First-principles data

formula & symmetry & system & method & remark & result \\
\hline
orthorhombic NiPt$_5$Ge$_4$(0 1 0) & Amm2 & 5.2-Å-thick slab & DFT-PBEsol & doubtful & DOS near E$_F$ (about ±0.2 eV) 0.532 states/eV per atom \\
tetragonal Ag$_8$Sb(1 0 0) & I4/mmm & 4.3-Å-thick slab & DFT-r2SCAN & - & DOS near E$_F$ (about ±0.2 eV) 0.385 states/eV per atom \\
rhombohedral SnPd$_4$Y$_2$(10$\bar{1}$1) & R$\bar{3}$m & 3.9-Å-thick slab & DFT-PBEsol & - & DOS near E$_F$ (about ±0.2 eV) 0.565 states/eV per atom \\
hexagonal InAuSc(11$\bar{2}$0) & P$\bar{6}$m2 & 11.6-Å-thick slab & r²SCAN+SOC & - & DOS near E$_F$ (about ±0.2 eV) 0.811 states/eV per atom \\
tetragonal InRu$_4$Sc$_5$(1 1 0) & P4/mmm & 6.8-Å-thick slab & DFT-r2SCAN & - & DOS near E$_F$ (about ±0.2 eV) 0.923 states/eV per atom \\
PdAuAl4 & - & (101) film, about 14 Å thick ({111} on the underlying cubic axes), with Ga for the outermost Al & DFT-PBEsol & doubtful & DOS near E$_F$ (about ±0.2 eV) 0.437 states/eV per atom \\
tetragonal PdTa$_8$(1 0 0) & I4/mmm & 14.4-Å-thick slab & DFT-HSE06 & - & DOS near E$_F$ (about ±0.2 eV) 0.715 states/eV per atom \\
tetragonal AlPt$_2$Mg(1 1 0) & P4/mmm & 10.2-Å-thick slab & r²SCAN+SOC & - & DOS near E$_F$ (about ±0.2 eV) 0.365 states/eV per atom \\
orthorhombic Cu$_2$ScSi(0 0 1) & Cmcm & 12.6-Å-thick slab & BEEF-vdW & - & DOS near E$_F$ (about ±0.2 eV) 0.322 states/eV per atom \\
WP2 & Cmc21 & - & DFT-PBEsol & - & DOS near E$_F$ (about ±0.2 eV) 0.182 states/eV per atom \\
cubic YAl & Pm$\bar{3}$m & - & DFT-r2SCAN & - & DOS near E$_F$ (about ±0.2 eV) 0.308 states/eV per atom; Fermi-surface average of v$_F$ 6.061 10⁵ m/s \\
Ga$_2$Au$_2$ScY & - & (11$\bar{2}$0) slab, approximately 9 Å thick, with Hg on the outermost Au sites & DFT-r2SCAN & - & DOS near E$_F$ (about ±0.2 eV) 0.644 states/eV per atom \\
orthorhombic NiPt$_6$Co$_2$(0 1 0) & Fmmm & 22.5-Å-thick slab & BEEF-vdW & - & DOS near E$_F$ (about ±0.2 eV) 0.992 states/eV per atom; spin polarization P close to the Fermi level -55.46 %; maximum spin magnetic moment on a single atom 2.051 μB \\
tetragonal GaZn$_3$Pt$_4$(1 0 0) & I4/mmm & 4.0-Å-thick slab & DFT-PBEsol & doubtful & DOS near E$_F$ (about ±0.2 eV) 0.476 states/eV per atom \\
Y2AgSe & Cmcm & - & MS-PBEl & - & DOS near E$_F$ (about ±0.2 eV) 0.531 states/eV per atom \\
orthorhombic AlGa$_2$Ru$_3$(1 0 0) & Cmmm & 4.2-Å-thick slab & AM05 & - & DOS near E$_F$ (about ±0.2 eV) 1.453 states/eV per atom \\